BaAg in #62 / DFT-r2SCAN / density: 5.63 g/cm³ / energy above competing phases: -29 meV/atom / cohesive energy: 2.72 eV/atom / states at Fermi level: 0.66 per eV per atom [observed: density 5.68 g/cm³ (FeB type, X-ray diffraction)]
K2ThF6 in #189 / DFT-HSE06 / calculated least direct gap: 8.98 eV
La6NiAl2 in #71, spin-restricted / DFT-r2SCAN / formation energy: -0.23 eV/atom
MnF2 in I4/m / r2SCAN+U / shear modulus: 10 GPa / Young's modulus: 27 GPa [observed: MnF2 (rutile, P42/mnm): shear modulus 30.84 GPa (298 K, Hill average from single-crystal elastic constants, resonance)]